Simulation summary

Q: What does r2SCAN+U+rVV10 give for NaCuMnCl5 in C2/c?
A: The E_f is -1.26 eV/atom.